Computed values

Q: What does WC give for a neutral vacancy on the selenium sublattice (site 4 of 4) in Cd3SSe2 in P3m1, #156 (36-atom supercell, elemental reference states) (remark: doubtful: it includes the strain energy of another functional's geometry)?
A: The ΔEf is 2.67 eV.

Q: What does revPBE give for AgAuSn in I4mm, #107?
A: The calculated bandgap is 0.00 eV.

Task: estimate the MACE-MPA-0 (machine-learned potential) result for Y4HfTi2SnO14 in C2/m.
Answer: polycrystalline shear modulus in the Voigt-Reuss-Hill approximation 98.60 GPa, isotropic Young's modulus in the Voigt–Reuss–Hill (VRH) scheme 252.2 GPa, highest Γ-point phonon frequency of the simulation cell 755.0 cm^-1, formation energy referenced to the R-3m phases of Y4Ti3SnO14 and Y4Hf3SnO14 -0.077 meV/atom, isotropic Poisson ratio (VRH) 0.279 and speed of sound (longitudinal, polycrystalline) 7.433 km s⁻¹

Task: estimate the r2SCAN+rVV10 result for a neutral vacancy on the selenium sublattice (site 2 of 4) in TaMoSe4 in Cm, #8 (36-atom host supercell).
Answer: average outward relaxation of the first-neighbor shell around the defect 0.201 Å and largest host-atom relaxation distance 0.462 Å

Task: estimate the HSE06@PBE result for an isolated sheet of TlGaSSe in P3m1, #156 (2-layer slab) (remark: doubtful).
Answer: ionization potential (IP) 5.29 eV

Q: What does DFT-PBE give for MgZnF4 in P-42_1m, #113?
A: The mean atomic volume is 11.8 Å3/atom.

Task: estimate the DFT-PBE result for the (110) surface of CoAgAl2 in P4/mmm (4.1 Å film).
Answer: net magnetization 0.17 μ_B/atom

Task: estimate the DFT (LDA) result for Zn2SeTe in R3m.
Answer: mean atomic volume 24.6 Å3/atom

Q: What does DFT-PBE give for HgZnSe2 in P6_3mc, #186?
A: The softest optical mode frequency at q = 0 (negative if unstable) is 22.05 cm^-1.

Q: What does DFT-PBEsol give for a neutral hydrogen interstitial defect in tungsten mononitride in P3m1, #156 (N-rich limit, 36-atom supercell)?
A: The ΔEf is -0.20 eV.

Q: What does CHGNet 0.3.0 (machine-learned potential) give for the (110) surface of NaSi2N3 in Cmc21 (9.5 Å film)?
A: The specific surface energy is 1.14 J/m².

Task: estimate the DFT (LDA) result for a (11-20) slab of Si3CGe2 in P3m1, #156 (5.4 Å thick layer).
Answer: N(E) within ~0.2 eV of EF 0.412 states/eV per atom